Calculated properties

r2SCAN+rVV10 run on MgC2 (space group P42/mnm) finished: elongation of the equilibrium shape = 1, flatness of the equilibrium shape = 1.58, share of the equilibrium shape on its main form of face = 49 %, mean surface energy of the equilibrium shape = 0.754 J/m², formation energy of a 5 nm particle = 0.398 eV per atom, sphericity of the equilibrium shape = 0.84
r2SCAN+rVV10 run on CuIn₅Se₈ (space group P4̄2m) finished: volume = 27.5 Å³ per atom